Computed values

Fe2YbGe2 in I4/mmm, #139, ferromagnetic by r2SCAN => largest local magnetic moment (spin contribution) 2.752 μ_B
nickel(II) metaborate in C2/c, #15, parallel spin configuration by WC => largest local magnetic moment (spin contribution) 1.581 μ_B
V2Zr2Se7Te in Pm, on the lattice of Hf2Zr2Se7Te by HSE06+D3(BJ) => largest local magnetic moment (spin contribution) 1.805 μ_B
GaMnCu2 in Fm-3m, #225, noncollinear tetrahedral spin configuration by LDA => largest local magnetic moment (spin contribution) 3.207 μ_B, energy relative to the ferromagnetically initialized state 97.55 meV per Mn atom
MnCa2S3 in C2/m, #12, 6 GPa by r2SCAN => largest local magnetic moment (spin contribution) 4.352 μ_B
C14H8CuN6O2 in P-1, #2, 3 GPa by rVV10 => largest local magnetic moment (spin contribution) 0.485 μ_B
C8H20AsLiO4 in C2/c, #15, 3 GPa by LC-ωPBE => largest local magnetic moment (spin contribution) 0.762 μ_B
GaNi2BiO6 in R3, #146, -3.6% (11-20) biaxial strain, out-of-plane dimension fixed by HSE06 => largest local magnetic moment (spin contribution) 1.665 μ_B, strain energy 34.08 meV per atom, mean in-plane stress σ∥ (positive = tensile) -15.59 GPa
Pt2VS6 in P-3m1, #164 by HSE12s => largest local magnetic moment (spin contribution) 1.300 μ_B
PtCoF6 in P-31c, #163 by r²SCAN+rVV10 => largest local magnetic moment (spin contribution) 2.678 μ_B
Al3Ni2Lu in P6/mmm, #191 by PBE => largest local magnetic moment (spin contribution) 0.000 μ_B
MnCrSb2O8 in Cmmm, #65 by r2SCAN => largest local magnetic moment (spin contribution) 3.708 μ_B